First-principles data

According to MACE-MPA-0 (machine-learned potential), the (111) surface of Ni3Sb (space group Pm-3m) (8.5 Å film) has an E_surf of 1.20 J/m^2.